trigonal Ca₃STe₂ (P3̄m1), (112̄0) facet, 8.6-Å-thick slab by DFT-PBEsol → CBM depth below vacuum 2.8 eV
AsS2, neutral S vacancy (next to 1 S) in a sheet, 30-atom cell by vdW-DF-C09 → CBM depth below vacuum 3.8 eV
monoclinic FeCr₂Se₄ (C2/m), (010) facet, 9.0-Å-thick slab by DFT (r2SCAN) → CBM depth below vacuum 4.9 eV
rhombohedral HfSe₂ (R3̄m), nanosheet, 2-layer stack by DFT (LDA) → CBM depth below vacuum 5.4 eV
monoclinic CuBSSe (Cc), (010) facet, 10.8-Å-thick slab by DFT-PBEsol → CBM depth below vacuum 4.1 eV
Rb2Cd2SSe2 (C2/m), (110) surface, 8.1 Å film by AM05 → CBM depth below vacuum 2.0 eV
trigonal GaAl₃N₂P₂ (P3m1), (112̄0) facet, 3.5-Å-thick slab by HISS → CBM depth below vacuum 2.8 eV
KCoCl₃, (101̄0) surface slab, approximately 12 Å thick, indexed in the ordered unit cell, with Na on the outermost K sites by DFT (r2SCAN) (remark: doubtful: the run may have ended in a false, metastable or unconverged electronic or spin state) → CBM depth below vacuum 5.4 eV
orthorhombic CsAlCl₄ (Pnma), (100) facet, 5.8-Å-thick slab by HISS → CBM depth below vacuum 1.5 eV
BiAlO3 (Pcca), (001) surface, 19.6 Å film by DFT (LDA) → CBM depth below vacuum 4.0 eV
orthorhombic GeSbTe (Pnna), nanosheet, 2-layer stack by rVV10 → CBM depth below vacuum 4.3 eV
trigonal MgBeSe₂ (P3m1), (112̄0) facet, 5.8-Å-thick slab by DFT (r2SCAN) → CBM depth below vacuum 2.8 eV
RbZnI3 (C2/m), (001) surface, 11.7 Å film by DFT-PBEsol → CBM depth below vacuum 2.5 eV
monoclinic ordered In₀.₂Ga₀.₈As (Cm), (010) facet, 6.1-Å-thick slab by DFT-PBEsol → CBM depth below vacuum 4.8 eV
PbTe2 (Pnnm), (010) surface, 11.8 Å film by BEEF-vdW → CBM depth below vacuum 4.3 eV
Cd2HgS2Te (I-4m2), (100) surface, 4.3 Å film by sX-LDA → CBM depth below vacuum 4.2 eV
rhombohedral NiRhF₆ (R3̄), (101̄0) facet, 5.7-Å-thick slab by HSE12s (remark: doubtful: this k-mesh is coarse for a metal) → CBM depth below vacuum 7.6 eV
trigonal InAl₂PSb₂ (P3m1), (112̄0) facet, 10.7-Å-thick slab by DFT (r2SCAN) → CBM depth below vacuum 4.1 eV
rhombohedral Al₄NP₃ (R3m), (112̄0) facet, 9.2-Å-thick slab by DFT-PBEsol → CBM depth below vacuum 4.5 eV
orthorhombic Pb₂SnS₃ (Immm), (001) facet, 12.4-Å-thick slab by hybrid DFT (HSE06) → CBM depth below vacuum 2.9 eV
monoclinic HfSn₂S₄Se₂ (C2/m), nanosheet, 3-layer stack by optB86b-vdW → CBM depth below vacuum 5.7 eV
CsSnS₃, (110) surface slab, thickness ~7 Å, O replacing the outermost S atoms by DFT (r2SCAN) → CBM depth below vacuum 2.4 eV
MgSbSe₂Br, (110) surface slab, approximately 11 Å thick, indexed in the ordered unit cell, with I on the outermost Br sites by HISS+SOC → CBM depth below vacuum 4.0 eV
CuAsSe₂, (100) surface slab, approximately 8 Å thick, indexed in the ordered unit cell, with Bi on the outermost As sites by DFT-PBEsol → CBM depth below vacuum 4.1 eV